| Crystal | Space group | Case | Theory | Remark | Result |
|---|---|---|---|---|---|
| WSrO<sub>4</sub> | Cmc2<sub>1</sub>, orthorhombic | - | r2SCAN | - | mean atomic volume 13.5 Å3/atom |
| SnTe<sub>5</sub> | Cmcm, orthorhombic | - | HSE06 | - | calculated band-gap energy 0.00 eV |
| Zr<sub>6</sub>CO<sub>2</sub> | - | (10-10) surface slab, slab thickness of about 15 Å, indexed in the ordered cell, O atoms nearest the surface replaced with N | HSEsol | - | work function φ 3.10 eV |
| Hg<sub>6</sub>Cd<sub>4</sub>Se<sub>4</sub>TeS<sub>5</sub> | Pm, monoclinic | - | PET-OMat-S (machine-learned potential) | - | bulk modulus B<sub>0</sub> 44 GPa |
| Sn<sub>6</sub>Fe<sub>4</sub>Y | - | (001) surface slab, slab thickness of about 9 Å, indexed in the ordered cell, Sn atoms nearest the surface replaced with Pb | PBEsol | - | total magnetic moment per atom 0.59 Bohr magnetons per atom |
| (010)-oriented RhZrAs surface | Pnma, orthorhombic | 5.9 Å thick film | r2SCAN | - | near-Fermi-level density of states (DOS, window half-width ≈ 0.2 eV) 0.551 states/eV per atom |
| SnHfPb<sub>2</sub>O<sub>6</sub> | R3, rhombohedral | gallium at the lead position (Ga<sub>Pb</sub>) (site 1 of 2), 1/6 substitution | r2SCAN | - | calculated largest spacing between adjacent energy levels near the Fermi level 0.879 eV; calculated HOMO-LUMO energy gap ΔE<sub>HL</sub> 0.879 eV |
| Sc<sub>5</sub>Sb<sub>3</sub>S | P6<sub>3</sub>/mcm, hexagonal | - | r2SCAN | - | near-Fermi-level density of states (DOS, window half-width ≈ 0.4 eV) 0.681 states/eV per atom |
| Mn<sub>2</sub>FeCa<sub>4</sub>C<sub>5</sub> | C2/m, monoclinic | - | PET-OMat-S (machine-learned potential) | - | bulk modulus B<sub>0</sub> 68 GPa |
| V<sub>2</sub>FeAg<sub>2</sub>RbO<sub>8</sub> | P-3, trigonal | neutral antisite rubidium on the silver sublattice (Rb<sub>Ag</sub>), pure-element reservoirs, 42-atom supercell | r2SCAN | not the ground state | formation enthalpy -2.15 eV |
| Ga<sub>2</sub>In<sub>3</sub>P<sub>2</sub>As<sub>3</sub> | C2, monoclinic | - | r2SCAN | - | mean atomic volume 25.0 Å3/atom |
| YRh2Zn2 | P4/mbm | (100) surface, 14.4 Å film | HSE12 | - | work function φ 4.24 eV |
| LiC2O2 | C2/m | P substituting for C (site 2 of 2), 1 in 20 | PET-OMat-S (machine-learned potential) | - | substitutional energy 0.61 eV |
| Sn<sub>3</sub>Ta<sub>2</sub>SSe<sub>9</sub> | P1, triclinic | neutral selenium vacancy defect (Vac<sub>Se</sub>) (site 5 of 9), 30-atom simulation cell | LDA | - | calculated largest spacing between adjacent energy levels near the Fermi level 0.295 eV; calculated HOMO-LUMO energy gap ΔE<sub>HL</sub> 0.000 eV |
| Al<sub>5</sub>IrHf | P4/mmm, tetragonal | neutral antisite iridium on the aluminum sublattice (Ir<sub>Al</sub>) (11-fold site), 56-atom simulation cell | PBEsol | - | near-Fermi-level density of states (DOS, window half-width ≈ 0.4 eV) 0.329 states/eV per atom |
| Hf<sub>3</sub>Fe<sub>2</sub>Si<sub>4</sub> | C2/m, monoclinic | neutral antisite iron on the silicon sublattice (Fe<sub>Si</sub>) (next to 1 Fe and 2 Si), pure-element reservoirs, 36-atom supercell | PBEsol | - | formation enthalpy 0.97 eV |